S substituting for Al at the Σ5 (310)[001] symmetric tilt grain boundary in CsCl-type NiAl, 1.29 solute atoms per nm²
functional: r²SCAN
shortest S-Ni distance: 2.24 Å
shortest S-Al distance: 2.45 Å
expansion normal to the boundary, relative to the clean one: -0.03 Å